DFT results

We ran r2SCAN+rVV10 on the reaction [C2H5O]* + MoCl5 → Cl* + [C2H5O]MoCl4 at a full inhibitor layer of ethanol (bound by EtOH + OH* → C2H5O* + H2O; 3.4 per nm²), less one molecule per cell, on non-crystalline SiO₂ with 4.1 surface OH groups per square nanometer (lateral cell area: 1.45 nm²) (remark: one patch of a glass that a learned potential made; the slab has a lower form) and found that its reacting Mo-O distance at the transition state is 2.07 Å, its reacting Cl-Si distance at the transition state is 2.48 Å, its reacting Mo-Cl distance at the transition state is 2.45 Å and its reacting O-Si distance at the transition state is 1.84 Å.
We ran r2SCAN+rVV10 on the reaction [CHO2]* + Mo(CO)6 → [CHO2]Mo(CO)5* + CO at a full inhibitor layer of HCOOH (bound by HCOOH + OH* → CHO2* + H2O; 4.5 per nm²), less one molecule per cell, on non-crystalline Al₂O₃ with 7.2 surface OH groups per square nanometer (lateral cell area: 1.11 nm²) (remark: an unconfirmed saddle; one patch of a glass that a learned potential made; the slab has a lower form) and found that its reacting Mo-O distance at the transition state is 2.66 Å and its reacting Mo-C distance at the transition state is 2.62 Å.
When the reaction [C2F3O2]* + Mo(CO)6 → [C2F3O2]Mo(CO)5* + CO at a full inhibitor layer of CF3COOH (bound by CF3COOH + NH2* → C2O2F3* + NH3; 3.4 per nm²) on a-Si₃N₄ slab terminated by NH₂ (4.3 nm⁻²) and NH (4.3 nm⁻²) (lateral cell area: 1.16 nm²) is calculated with r2SCAN+rVV10 (remark: one patch of a glass that a learned potential made; the slab has a lower form), the reacting Mo-O distance at the transition state is 2.70 Å and the reacting Mo-C distance at the transition state is 2.85 Å.
When the reaction [CH3O3S]* + Mo(CO)6 → [CH3O3S]Mo(CO)5* + CO at a full inhibitor layer of methanesulfonic acid (bound by MeSO3H → CH3SO3* + ½ H2; 6.1 per nm²), less one molecule per cell, on clean W(110) (lateral cell area: 1.48 nm²) is calculated with r2SCAN+rVV10, the reacting Mo-O distance at the transition state is 2.93 Å and the reacting Mo-C distance at the transition state is 3.02 Å.